amorphous InGaZnO4 generated with a cooling rate of 3 K/ps, O atom (of a hydroxyl; neighbours In at 2.19 Å (which has 6 O), In at 2.21 Å (6 O), In at 2.26 Å (6 O); H at 1.021 Å; 1.02 Å from the defect) at interstitial H (charge +1; as a hydroxyl; nearest metals Ga at 2.5 Å, Ga at 2.6 Å, In at 2.6 Å, In at 2.7 Å and In at 2.7 Å), 1 eV line broadening, absolute energy scale set by the measured peak of ZnO; r²SCAN with a full core hole (remark: such values missed their lab check; a learned potential made the glass); photon energy at which the O K-edge absorption cross section first reaches 0.25 Mb 532.75 eV; centroid energy of the O K-edge absorption spectrum between 528 and 548 eV 539.64 eV; X-ray absorption peak energy E_p (O K edge, 1st of 2 peaks) 534.5 eV; O K-edge NEXAFS peak energy (2nd peak out of 2) 540.0 eV